{"formula": "Al2Cu3PdZr2", "sg": "P3m1", "xc": "DFT-r2SCAN", "bare conduction-electron plasma energy Ep [eV]": 3.12, "lowest unscreened intraband plasma energy over electric-field directions [eV]": 1.92, "energy of the lowest plasmon mode [eV]": 14.35, "solar energy absorption of an opaque layer [%]": 49, "VLT (10 nm film) [%]": 23, "width of the hyperbolic region [eV]": 0.01}
{"formula": "GaZn3Pt4La2", "sg": "P-4m2", "xc": "DFT-r2SCAN", "bare conduction-electron plasma energy Ep [eV]": 4.22, "lowest unscreened intraband plasma energy over electric-field directions [eV]": 3.36, "energy of the lowest plasmon mode [eV]": 12.06, "plasmonic figure of merit −ε′/ε″ at 633 nm": 0.49, "solar energy absorption of an opaque layer [%]": 37, "VLT (10 nm film) [%]": 36}
{"formula": "Al2Fe3Si", "sg": "P63/mmc", "xc": "DFT-r2SCAN", "bare conduction-electron plasma energy Ep [eV]": 2.06, "energy of the lowest plasmon mode [eV]": 19.63, "solar energy absorption of an opaque layer [%]": 46, "VLT (10 nm film) [%]": 19, "width of the hyperbolic region [eV]": 0.00, "average interband dielectric loss factor ε″ over the 800–2500 nm band": 34}
{"formula": "PtRhY2Si4", "sg": "Amm2", "xc": "DFT-r2SCAN", "bare conduction-electron plasma energy Ep [eV]": 5.04, "lowest unscreened intraband plasma energy over electric-field directions [eV]": 3.00, "energy of the lowest plasmon mode [eV]": 17.17, "solar energy absorption of an opaque layer [%]": 42, "VLT (10 nm film) [%]": 30, "width of the hyperbolic region [eV]": 0.00}
{"formula": "Mg14SnSb", "sg": "P-6m2", "xc": "DFT-r2SCAN", "bare conduction-electron plasma energy Ep [eV]": 4.92, "lowest unscreened intraband plasma energy over electric-field directions [eV]": 4.51, "energy of the lowest plasmon mode [eV]": 11.80, "plasmonic figure of merit −ε′/ε″ at 633 nm": 1.4, "solar energy absorption of an opaque layer [%]": 18, "VLT (10 nm film) [%]": 16}
{"formula": "Mg2TiPd3", "sg": "Cmmm", "xc": "DFT-r2SCAN", "bare conduction-electron plasma energy Ep [eV]": 4.58, "lowest unscreened intraband plasma energy over electric-field directions [eV]": 4.28, "energy of the lowest plasmon mode [eV]": 8.89, "plasmonic figure of merit −ε′/ε″ at 633 nm": 0.22, "solar energy absorption of an opaque layer [%]": 39, "VLT (10 nm film) [%]": 28}
{"formula": "Al2Pd4Mg3", "sg": "P-3m1", "xc": "DFT-r2SCAN", "bare conduction-electron plasma energy Ep [eV]": 6.88, "lowest unscreened intraband plasma energy over electric-field directions [eV]": 5.98, "energy of the lowest plasmon mode [eV]": 15.49, "plasmonic figure of merit −ε′/ε″ at 633 nm": 1.7, "solar energy absorption of an opaque layer [%]": 27, "VLT (10 nm film) [%]": 58}
{"formula": "ZnAuYLa", "sg": "P4mm", "xc": "DFT-r2SCAN", "bare conduction-electron plasma energy Ep [eV]": 3.70, "lowest unscreened intraband plasma energy over electric-field directions [eV]": 3.04, "energy of the lowest plasmon mode [eV]": 11.94, "plasmonic figure of merit −ε′/ε″ at 633 nm": 0.31, "solar energy absorption of an opaque layer [%]": 39, "VLT (10 nm film) [%]": 30}
{"formula": "Pd2ZrCa", "sg": "P4/mmm", "xc": "DFT-r2SCAN", "bare conduction-electron plasma energy Ep [eV]": 4.62, "lowest unscreened intraband plasma energy over electric-field directions [eV]": 3.92, "energy of the lowest plasmon mode [eV]": 10.88, "plasmonic figure of merit −ε′/ε″ at 633 nm": 0.45, "solar energy absorption of an opaque layer [%]": 42, "VLT (10 nm film) [%]": 38}
{"formula": "TaO2", "sg": "I41/amd", "xc": "DFT-r2SCAN", "bare conduction-electron plasma energy Ep [eV]": 5.31, "lowest unscreened intraband plasma energy over electric-field directions [eV]": 2.27, "energy of the lowest plasmon mode [eV]": 2.88, "width Δ(ħω) of the transparency band above the plasmon [eV]": 1.65, "solar energy absorption of an opaque layer [%]": 36, "VLT (10 nm film) [%]": 69}
{"formula": "In5Ag5Mg2", "sg": "Pmmm", "xc": "DFT-r2SCAN", "bare conduction-electron plasma energy Ep [eV]": 6.38, "lowest unscreened intraband plasma energy over electric-field directions [eV]": 5.42, "energy of the lowest plasmon mode [eV]": 9.62, "plasmonic figure of merit −ε′/ε″ at 633 nm": 1.0, "solar energy absorption of an opaque layer [%]": 20, "VLT (10 nm film) [%]": 20}
{"formula": "GaIr2Ni5", "sg": "Fmmm", "xc": "DFT-r2SCAN", "bare conduction-electron plasma energy Ep [eV]": 4.49, "lowest unscreened intraband plasma energy over electric-field directions [eV]": 4.19, "energy of the lowest plasmon mode [eV]": 15.17, "plasmonic figure of merit −ε′/ε″ at 633 nm": 0.42, "solar energy absorption of an opaque layer [%]": 30, "VLT (10 nm film) [%]": 17}
{"formula": "Cu2Pt5W", "sg": "I4/mmm", "xc": "DFT-r2SCAN", "bare conduction-electron plasma energy Ep [eV]": 4.16, "lowest unscreened intraband plasma energy over electric-field directions [eV]": 4.03, "plasmonic figure of merit −ε′/ε″ at 633 nm": 0.14, "solar energy absorption of an opaque layer [%]": 36, "VLT (10 nm film) [%]": 13, "width of the hyperbolic region [eV]": 0.00}
{"formula": "Zr2Hf", "sg": "Cmcm", "xc": "DFT-r2SCAN", "bare conduction-electron plasma energy Ep [eV]": 3.79, "lowest unscreened intraband plasma energy over electric-field directions [eV]": 3.22, "energy of the lowest plasmon mode [eV]": 9.60, "plasmonic figure of merit −ε′/ε″ at 633 nm": 0.04, "solar energy absorption of an opaque layer [%]": 39, "VLT (10 nm film) [%]": 16}
{"formula": "CaYbC2Br", "sg": "P-1", "xc": "DFT-r2SCAN", "bare conduction-electron plasma energy Ep [eV]": 2.40, "lowest unscreened intraband plasma energy over electric-field directions [eV]": 0.89, "energy of the lowest plasmon mode [eV]": 2.31, "width Δ(ħω) of the transparency band above the plasmon [eV]": 0.00, "solar energy absorption of an opaque layer [%]": 66, "VLT (10 nm film) [%]": 81}
{"formula": "Pd2LaAs2", "sg": "I4/mmm", "xc": "DFT-r2SCAN", "bare conduction-electron plasma energy Ep [eV]": 4.15, "lowest unscreened intraband plasma energy over electric-field directions [eV]": 3.87, "energy of the lowest plasmon mode [eV]": 3.12, "width Δ(ħω) of the transparency band above the plasmon [eV]": 0.00, "solar energy absorption of an opaque layer [%]": 48, "VLT (10 nm film) [%]": 33}
{"formula": "InIr4Sr2Ge3", "sg": "P-4m2", "xc": "DFT-r2SCAN", "bare conduction-electron plasma energy Ep [eV]": 3.62, "lowest unscreened intraband plasma energy over electric-field directions [eV]": 2.73, "energy of the lowest plasmon mode [eV]": 13.87, "plasmonic figure of merit −ε′/ε″ at 633 nm": 0.11, "solar energy absorption of an opaque layer [%]": 43, "VLT (10 nm film) [%]": 26}
{"formula": "BaRhInGe", "sg": "P4/nmm", "xc": "DFT-r2SCAN", "bare conduction-electron plasma energy Ep [eV]": 4.62, "lowest unscreened intraband plasma energy over electric-field directions [eV]": 0.98, "energy of the lowest plasmon mode [eV]": 10.64, "plasmonic figure of merit −ε′/ε″ at 633 nm": 0.54, "solar energy absorption of an opaque layer [%]": 41, "VLT (10 nm film) [%]": 42}
{"formula": "W3V13", "sg": "Amm2", "xc": "DFT-r2SCAN", "bare conduction-electron plasma energy Ep [eV]": 6.90, "lowest unscreened intraband plasma energy over electric-field directions [eV]": 6.84, "energy of the lowest plasmon mode [eV]": 10.88, "solar energy absorption of an opaque layer [%]": 36, "VLT (10 nm film) [%]": 18, "width of the hyperbolic region [eV]": 0.00}
{"formula": "Al2Ga7Y3", "sg": "Cmmm", "xc": "DFT-r2SCAN", "bare conduction-electron plasma energy Ep [eV]": 4.27, "lowest unscreened intraband plasma energy over electric-field directions [eV]": 3.41, "energy of the lowest plasmon mode [eV]": 14.15, "plasmonic figure of merit −ε′/ε″ at 633 nm": 0.09, "solar energy absorption of an opaque layer [%]": 35, "VLT (10 nm film) [%]": 15}
{"formula": "Pa2GeAs3", "sg": "P-4m2", "xc": "DFT-r2SCAN", "bare conduction-electron plasma energy Ep [eV]": 3.54, "lowest unscreened intraband plasma energy over electric-field directions [eV]": 1.86, "energy of the lowest plasmon mode [eV]": 17.55, "solar energy absorption of an opaque layer [%]": 48, "VLT (10 nm film) [%]": 19, "width of the hyperbolic region [eV]": 0.00}
{"formula": "GaIn2Au4Sr2", "sg": "I4/mmm", "xc": "DFT-r2SCAN", "bare conduction-electron plasma energy Ep [eV]": 6.06, "lowest unscreened intraband plasma energy over electric-field directions [eV]": 5.73, "energy of the lowest plasmon mode [eV]": 11.13, "plasmonic figure of merit −ε′/ε″ at 633 nm": 1.1, "solar energy absorption of an opaque layer [%]": 27, "VLT (10 nm film) [%]": 37}
{"formula": "delta′-Ti2N", "sg": "I41/amd", "xc": "DFT-r2SCAN", "bare conduction-electron plasma energy Ep [eV]": 3.09, "lowest unscreened intraband plasma energy over electric-field directions [eV]": 2.72, "energy of the lowest plasmon mode [eV]": 14.98, "plasmonic figure of merit −ε′/ε″ at 633 nm": 0.01, "solar energy absorption of an opaque layer [%]": 43, "VLT (10 nm film) [%]": 23}
{"formula": "Zn3NiMg4", "sg": "P4/mmm", "xc": "DFT-r2SCAN", "bare conduction-electron plasma energy Ep [eV]": 6.84, "lowest unscreened intraband plasma energy over electric-field directions [eV]": 5.98, "energy of the lowest plasmon mode [eV]": 12.23, "plasmonic figure of merit −ε′/ε″ at 633 nm": 1.4, "solar energy absorption of an opaque layer [%]": 18, "VLT (10 nm film) [%]": 20}
{"formula": "Au2PdSb6", "sg": "P-31m", "xc": "r2SCAN+rVV10", "bare conduction-electron plasma energy Ep [eV]": 4.69, "lowest unscreened intraband plasma energy over electric-field directions [eV]": 4.54, "energy of the lowest plasmon mode [eV]": 15.56, "plasmonic figure of merit −ε′/ε″ at 633 nm": 0.41, "solar energy absorption of an opaque layer [%]": 30, "VLT (10 nm film) [%]": 16}
{"formula": "ZnAg4", "sg": "I4/mmm", "xc": "DFT-r2SCAN", "bare conduction-electron plasma energy Ep [eV]": 8.72, "plasmonic figure of merit −ε′/ε″ at 633 nm": 5.9, "solar energy absorption of an opaque layer [%]": 11, "VLT (10 nm film) [%]": 49, "width of the hyperbolic region [eV]": 0.00, "average interband dielectric loss factor ε″ over the 800–2500 nm band": 15}
{"formula": "RhNiLa2", "sg": "P21/m", "xc": "DFT-r2SCAN", "bare conduction-electron plasma energy Ep [eV]": 4.30, "lowest unscreened intraband plasma energy over electric-field directions [eV]": 3.48, "energy of the lowest plasmon mode [eV]": 10.53, "solar energy absorption of an opaque layer [%]": 42, "VLT (10 nm film) [%]": 20, "width of the hyperbolic region [eV]": 0.00}
{"formula": "SrPdAuZn", "sg": "R3m", "xc": "DFT-r2SCAN", "bare conduction-electron plasma energy Ep [eV]": 5.02, "lowest unscreened intraband plasma energy over electric-field directions [eV]": 2.74, "energy of the lowest plasmon mode [eV]": 6.89, "plasmonic figure of merit −ε′/ε″ at 633 nm": 1.5, "solar energy absorption of an opaque layer [%]": 34, "VLT (10 nm film) [%]": 52}
{"formula": "In2Au4Sr3", "sg": "C2/m", "xc": "DFT-r2SCAN", "bare conduction-electron plasma energy Ep [eV]": 3.74, "lowest unscreened intraband plasma energy over electric-field directions [eV]": 2.65, "energy of the lowest plasmon mode [eV]": 8.35, "plasmonic figure of merit −ε′/ε″ at 633 nm": 0.27, "solar energy absorption of an opaque layer [%]": 38, "VLT (10 nm film) [%]": 34}
{"formula": "Al2IrRh", "sg": "Fm-3m", "xc": "DFT-r2SCAN", "bare conduction-electron plasma energy Ep [eV]": 4.73, "solar energy absorption of an opaque layer [%]": 47, "VLT (10 nm film) [%]": 32, "average interband dielectric loss factor ε″ over the 800–2500 nm band": 24}
{"formula": "Ga2AgSrSi", "sg": "Imm2", "xc": "DFT-r2SCAN", "bare conduction-electron plasma energy Ep [eV]": 4.51, "lowest unscreened intraband plasma energy over electric-field directions [eV]": 3.44, "energy of the lowest plasmon mode [eV]": 13.30, "solar energy absorption of an opaque layer [%]": 44, "VLT (10 nm film) [%]": 20, "width of the hyperbolic region [eV]": 0.00}
{"formula": "ordered W0.5Mo0.5", "sg": "Imma", "xc": "DFT-r2SCAN", "bare conduction-electron plasma energy Ep [eV]": 7.69, "lowest unscreened intraband plasma energy over electric-field directions [eV]": 7.57, "energy of the lowest plasmon mode [eV]": 10.77, "solar energy absorption of an opaque layer [%]": 36, "VLT (10 nm film) [%]": 16, "width of the hyperbolic region [eV]": 0.00}